First-principles data

| crystal | space group | method | color coordinate L* | a* coordinate in CIELAB color space | b* | chroma C* |
|---|---|---|---|---|---|---|
| orthorhombic Zn₅Pd | Cmmm | r2SCAN | 87 | 1 | 3 | 3 |
| Ce2NiN2 | I4/mmm | r2SCAN | 74 | -2 | 9 | 9 |
| Fe5Ni2 | I4/mmm | r2SCAN | 81 | 0.00 | 4 | 4 |
| orthorhombic GaLa₂Se | Cmcm | r²SCAN+rVV10 | 70 | -1 | 5 | 5 |
| tetragonal InPdBaSi₂ | I4mm | r2SCAN | 76 | 0.00 | 4 | 4 |
| SrRuAl4 | Pmma | r2SCAN | 75 | -2 | -1 | 2 |
| Sc5PdAg4 | P4/mmm | r2SCAN | 66 | 10 | 3 | 11 |
| SrAu2Al | Pnma | r2SCAN | 83 | 0.00 | 3 | 3 |
| tetragonal AlAu₆Ba | P4/mmm | r2SCAN | 84 | -1 | 15 | 15 |
| tetragonal PdVTa | P4/nmm | r2SCAN | 80 | 0.00 | 1 | 1 |
| tetragonal Sn₃Rh₄CaSr₂ | P4̄m2 | r2SCAN | 77 | -2 | 3 | 3 |
| trigonal Ti₃LiS₆ | P3̄m1 | r²SCAN+rVV10 | 68 | 2 | 13 | 13 |
| hexagonal GaPdMg | P6̄m2 | r2SCAN | 82 | 3 | 3 | 4 |
| tetragonal AlGa₅Sc₄ | P4/m | r2SCAN | 78 | 0.00 | 1 | 1 |
| orthorhombic AlGa₃Ca₂ | Fmmm | r2SCAN | 75 | 7 | 13 | 15 |
| Hf2In4Ga | P4/mbm | r2SCAN | 78 | -1 | 0.00 | 1 |